First-principles data

Crystal & Case & Functional & Remark & Energy of the heaped or upright form less the flat-lying form [eV] \\
\hline
a 6-atom Cu cluster on bare cubic TaN(100), distorted & unreacted with the surface & RPBE & the same calculation in r2SCAN+rVV10 missed its lab check; a soft, vacancy-free slab, unlike the real crystal; the flat form isn't level & -0.02 \\
In4 cluster on Al(111) & prior to any reaction with the substrate & RPBE & the same calculation in r2SCAN+rVV10 missed its lab check; a larger cell may hold a lower, longer shape & 0.41 \\
2-atom platinum nucleus on the graphene surface & prior to any reaction with the substrate & DFT-PBEsol & the same calculation in r2SCAN+rVV10 missed its lab check & -0.02 \\
a 3-atom Ru cluster on bare monoclinic HfO2(-111) & unreacted with the surface & DFT-PBEsol & the same calculation in r2SCAN+rVV10 missed its lab check; the flat form isn't level & 0.48 \\
Mo_6 cluster on the clean α-Al$_{2}$O$_{3}$(0001) surface & prior to any reaction with the substrate & DFT-PBEsol & the same calculation in r2SCAN+rVV10 missed its lab check; the flat form isn't level & -0.18 \\
Al5 cluster on Ru(0001) & prior to any reaction with the substrate & DFT-PBEsol & the same calculation in r2SCAN+rVV10 missed its lab check & 1.92 \\
4-atom Ti cluster on the bare MgO(100) surface & prior to any reaction with the substrate & HSE06+D3(BJ)//r2SCAN+rVV10 & the same calculation in r2SCAN+rVV10 missed its lab check & 1.12 \\
Au_2/ZnO(10$\bar{1}$0) (wurtzite, bare surface) & prior to any reaction with the substrate & HSE06+D3(BJ)//r2SCAN+rVV10 & the same calculation in r2SCAN+rVV10 missed its lab check & 0.73 \\
2-atom Ru cluster on the bare TaC(100) surface & prior to any reaction with the substrate & DFT-PBEsol & the same calculation in r2SCAN+rVV10 missed its lab check & 3.81 \\
Pt4 cluster on W(110) & prior to any reaction with the substrate & DFT-PBEsol & the same calculation in r2SCAN+rVV10 missed its lab check & 2.22 \\
Pt4/Pt(111) & prior to any reaction with the substrate & RPBE & the same calculation in r2SCAN+rVV10 missed its lab check & 0.25 \\
a 2-atom Pt cluster on bare AlN(10-10) & unreacted with the surface & HSE06+D3(BJ)//r2SCAN+rVV10 & the same calculation in r2SCAN+rVV10 missed its lab check & 2.02 \\
a 5-atom Ir cluster on α-cristobalite SiO2(101) with 4.9 F per nm² & unreacted with the surface & r2SCAN+rVV10 & this method missed its lab check; a lower flat form between the capping groups may have been missed; the program warned about an electronic state; the flat form may be barely stable, or a saddle; the flat form isn't level & -1.57 \\
a 4-atom Pt cluster on monolayer WSe2 & unreacted with the surface & r2SCAN+rVV10 & this method missed its lab check & -1.59 \\
2-atom Ir cluster on the bare IrO$_{2}$(110) surface & prior to any reaction with the substrate & DFT-PBEsol & the same calculation in r2SCAN+rVV10 missed its lab check; the thin slab distorts & 2.07 \\
6-atom Ag nanocluster on ML h-BN & prior to any reaction with the substrate & rev-vdW-DF2 & the same calculation in r2SCAN+rVV10 missed its lab check & 0.19 \\
Ir6/Ir(111) & prior to any reaction with the substrate & DFT-PBEsol & the same calculation in r2SCAN+rVV10 missed its lab check & 1.07 \\
5-atom Cu cluster on the bare GaAs(110) surface & prior to any reaction with the substrate & r2SCAN+rVV10 & this method missed its lab check; may include a change of the surface itself; an atom lies within the surface; the flat form isn't level & -0.32 \\
a 3-atom Co cluster on monolayer MoSe2 & unreacted with the surface & DFT-PBEsol & the same calculation in r2SCAN+rVV10 missed its lab check; rests on an intact structure that is metastable against reacting with the surface; the flat form isn't level & 0.09 \\
Ru5 cluster on Co(0001) & prior to any reaction with the substrate & r2SCAN+rVV10 & this method missed its lab check & 1.07 \\
Sb2 cluster on Cu(111) & prior to any reaction with the substrate & r2SCAN+rVV10 & this method missed its lab check & 2.34 \\
cluster of 3 Co atoms on adsorbate-free Si(100) in the p(2×2) buckled-dimer reconstruction & prior to any reaction with the substrate & rev-vdW-DF2 & the same calculation in r2SCAN+rVV10 missed its lab check; an atom lies within the surface; rests on an intact structure that is metastable against reacting with the surface; the flat form isn't level & -0.97 \\
Ni5 cluster adsorbed on the bare TiN(111) surface with Ti termination & prior to any reaction with the substrate & RPBE & the same calculation in r2SCAN+rVV10 missed its lab check; the slab's magnetism may be an artefact & 1.74 \\
a 5-atom Ag cluster on a free monolayer of MoS2, with one top S in 16 missing & unreacted with the surface & DFT-PBEsol & the same calculation in r2SCAN+rVV10 missed its lab check; the flat form isn't level & -0.55 \\